Simulation summary

BiRe<sub>2</sub>O<sub>6</sub> (space group #15) / r2SCAN with spin–orbit coupling (remark: The undoped crystal's own electrons and holes change the coefficient by 10 μV/K or more up to 10²¹ per cm³ at 300 K, up to 10²¹ at 600 K and up to 10²¹ at 900 K, and the second set's often at heavier doping and lower temperature too. Those values, of which some even have their sign reversed, hang on the overlap, and on giving electrons and holes the same relaxation time. r2SCAN can close a real gap. HSE06 gives these bands no gap) / undoped conductivity over relaxation time (300 K) 89 ×10¹⁸ per Ω m s / undoped conductivity over relaxation time (600 K) 84 ×10¹⁸ per Ω m s / undoped conductivity over relaxation time (900 K) 79 ×10¹⁸ per Ω m s